DFT results

ordered Mg0.2Zn0.8O (R3m), N(O) (site 4 of 5), 20% N / PBE+U / computed width of the largest electronic gap close to EF 0.248 eV / computed E_LUMO − E_HOMO 0.000 eV; vs lab value: Mg0.2Zn0.8O (alloy, wurtzite, P63mc): optical gap = 3.75 eV (film, 300 K, nominal composition, Mg fraction 0.1725 by EDX, Tauc plot of absorption)